Calculated properties

[DFT-LDA] Co1 H5 Li1 Sc1 in P4/nmm, No. 129, Ti_Sc center, substitution level 1/4 (remark: doubtful: the moment doesn't fit the electron count, so bands are partly filled on this k-mesh): total magnetic moment per cell = 0.569 Bohr magnetons, largest on-site spin moment = 0.137 Bohr magnetons
[HSE06@PBE] Al3 As2 Ga3 P1 Sb3 in P31m, No. 157: computed minimum direct energy gap = 0.729 eV
[r2SCAN+SOC] TiTaAl4 in Amm2, (010) surface, 5.9 Å film: mean density of states in a window of roughly ±0.2 eV centred on EF = 0.560 states/eV per atom
[PBE0@PBE] Ga1 In1 S1 Se1 in R3m, No. 160, freestanding sheet, 2-layer stack (remark: doubtful): CBM depth below vacuum = 3.44 eV